- Zr₂Cr₄Si₅(010) surface [Ibam]: r2SCAN surface energy 1.87 J/m²
- Pd₂Cu₅(010) surface [C2/c]: r2SCAN surface energy 1.55 J/m²
- Y₅AuTe₄(110) surface [I4/m]: r2SCAN+rVV10 surface energy 0.75 J/m²
- CdSiAsP(012) surface [I2₁2₁2₁]: r2SCAN+rVV10 surface energy 0.87 J/m²
- Y₃InS₆(131) surface [Cmc2₁]: r2SCAN+rVV10 surface energy 0.80 J/m²
- RbLaS4 [P4/nbm], (001) surface: r2SCAN+rVV10 surface energy 0.46 J/m²
- Hf6Zr3N [Cmc21], (061) surface: r2SCAN surface energy 1.97 J/m²
- Cu₂SnTe₃(010) surface [Imm2]: r2SCAN surface energy 0.30 J/m²